With ωB97X-D3(BJ), we obtain for gaseous P(vinyl)3 (name: trivinylphosphine) a P–C distance (center to ligand) of 1.818 Å, a min ∠C-P-C of 99 deg and a widest C–P–C angle of 101 deg.
With ωB97X-D3(BJ), we obtain for gaseous PMe (name: methylphosphorus) a r(P-C) of 1.834 Å.
With PBE0-D3(BJ), we obtain for gaseous PMe2(SMe) a R(P-C), central atom-ligand of 1.840 Å, a R(P-S), central atom-ligand of 2.112 Å, an IAO charge on the central P of 0.49 e and a QTAIM charge on the central P of 1.38 e.
With ωB97X-D3(BJ), we obtain for gaseous PPhCl2⁺ (doublet, cation of: dichloro(phenyl)phosphine) a P–C distance (center to ligand) of 1.750 Å, a P–Cl distance (center to ligand) of 1.960 Å, an angle subtended at P by C and Cl of 112 deg and a Cl–P–Cl angle of 110 deg.
With ωB97X-D3(BJ), we obtain for gaseous P(CF3)2⁻ (singlet, anion of: bis(trifluoromethyl)phosphorus) a P–C distance (center to ligand) of 1.860 Å and a C–P–C angle of 96 deg.